DFT (r2SCAN) run on LiMoOsAl in F-43m, +2.4% biaxial strain in the (001) plane finished: minimum optical phonon frequency ω_min at the Γ point (imaginary modes negative) = 168.7 cm-1